DFT results

Ta (Im-3m), S trapped at a vacancy, vacancies in equilibrium, under 1 bar each of H2S and H2, if no compound forms | PBEsol on rescaled r²SCAN geometries (remark: not checked against measurements) | log10 of the equilibrium concentration of dissolved S in atoms per host atom at 100 °C -4.6 | log10 of the equilibrium concentration of dissolved S in atoms per host atom at 400 °C -3.2 | log10 of the equilibrium concentration of dissolved S in atoms per host atom at 800 °C -2.4